Compound	System	Functional	Wiberg bond index between Co and the carboxyl O of the ligand	Lowest Wiberg index between cobalt and an aqua ligand	WBI_max(Co–OH₂)
[Co(C₇H₅O₂)(H₂O)₅]+ in water	octahedral, quartet, ligand bound by 1 carboxyl O; ligand, in any protonation state: benzoate	ωB97M-V/SMD//B3LYP-D4 with no outer waters	0.21	0.15	0.16